Calculated properties

We ran a mean-field microkinetic model on r2SCAN+rVV10//rev-vdW-DF2 (worse than guessing on published processes) on thermal ALD of Ni on Ni(111) from Ni(acac)2, then AlH3(N(CH3)3) (doses: 10 Pa for 2 s then 100 Pa for 10 s, with 5 s purges, acac: acetylacetonate) (remark: this model missed its lab check; the model has no sink for the precursor's carbon, so any that stays limits growth; the cycles deposit an excess of the co-reactant's metal, off the film's composition, with solid NiAl favoured; the co-reactant alone keeps depositing its own metal) and found that its net Ni atom uptake per ALD cycle at 300 °C is 0.59 atoms/nm² and its net Ni atom uptake per ALD cycle at 400 °C is 0.25 atoms/nm².